First-principles data

r2SCAN+rVV10 run on shorted capacitor with a tetragonal PbTiO3 (001) ferroelectric layer (P4mm) on SrRuO3(001) with SrO termination and under Pd(001), 17 cation planes thick, ending in TiO2, cubic perovskite SrRuO3 and fcc Pd strained to fit the film, abrupt single-domain model, polarized toward the top interface, at the interface that the polarization points toward (remark: not checked against measurements) finished: areal density of contacts from the film's O to the electrode's Pd = 13.3 per nm², shortest length of contacts from the film's O to the electrode's Pd = 2.21 Å, mean length of contacts from the film's O to the electrode's Pd = 2.21 Å, areal density of contacts from the film's Ti to the electrode's Pd = 26.6 per nm², shortest length of contacts from the film's Ti to the electrode's Pd = 2.82 Å, mean length of contacts from the film's Ti to the electrode's Pd = 2.82 Å